DFT results

tetragonal TiMoC in I-4m2 | PET-OMat-S (machine-learned potential) | lowest optical phonon at the zone centre (negative if imaginary): 133.6 cm⁻¹